Simulation summary

Cd₃Hg₂ZnSe₆ [P3m1] was studied in PBEsol, where its min. optical phonon freq. at Γ (imag. as negative) equals 18.67 cm⁻¹.

Ir₃Ni₂ [R3̄m] was studied in PET-OMat-S (machine-learned potential), where its min. optical phonon freq. at Γ (imag. as negative) equals 59.05 cm⁻¹.

Rh2Ni12CuAg [Cmmm] was studied in SevenNet-0 (machine-learned potential), where its min. optical phonon freq. at Γ (imag. as negative) equals 65.25 cm⁻¹.

Within GAM, Al₃MoRu₂ [P4/mmm] is found to have a min. optical phonon freq. at Γ (imag. as negative) of 136.2 cm⁻¹.

YSc3In2N6 [Amm2] was studied in PET-OMAD-S (machine-learned potential), where its min. optical phonon freq. at Γ (imag. as negative) equals 119.1 cm⁻¹.

Within HSE06, MoCr₃Al₂C₂ [P3m1] is found to have a min. optical phonon freq. at Γ (imag. as negative) of 100.5 cm⁻¹.

Within PBEsol, La₄Ga₂O [I4/mmm] is found to have a min. optical phonon freq. at Γ (imag. as negative) of 24.48 cm⁻¹.

In2Ni3As [R-3m] was studied in PET-OMat-S (machine-learned potential), where its min. optical phonon freq. at Γ (imag. as negative) equals -80.80 cm⁻¹.

Within MACE-MPA-0 (machine-learned potential), ordered ZnSe₀.₁₂₅Te₀.₈₇₅ [R3m] is found to have a min. optical phonon freq. at Γ (imag. as negative) of 20.22 cm⁻¹.

Hf₃SiO [Cmcm] was studied in PBEsol, where its min. optical phonon freq. at Γ (imag. as negative) equals 96.80 cm⁻¹.

ordered InGa₀.₅Al₀.₅O₃ [Cm] was studied in PBEsol, where its min. optical phonon freq. at Γ (imag. as negative) equals 68.97 cm⁻¹, its ⟨ε∞⟩ equals 4.387 and its long-wavelength refractive index n∞ averaged over polarisation directions equals 2.094.

Within GFN1-xTB (tight binding), Pb₃CdTe₄ [P4̄3m] is found to have a min. optical phonon freq. at Γ (imag. as negative) of -26.36 cm⁻¹.